First-principles data

formula	space group	theory	remark	bulk over shear modulus	longitudinal sound speed [km/s]	transverse sound speed [km/s]	mean sound speed [km/s]	Debye temperature [K]	minimum lattice thermal conductivity [W/(m K)]
triclinic CaMn2(P2O7)2	No. 1	r²SCAN+U	-	1.71	5.51	3.16	3.51	445	1.2
hexagonal barium calcium sulfide (BaCa3S4)	No. 194	r²SCAN+rVV10	-	1.55	5.77	3.40	3.77	384	0.82
monoclinic Ga2Te2S	No. 9	r²SCAN+rVV10	-	1.49	3.39	2.02	2.24	218	0.44
cubic CsTe2O6	No. 227	DFT (r2SCAN)	metallic, and in good metals electrons carry most of the heat	1.98	5.97	3.28	3.65	433	1.1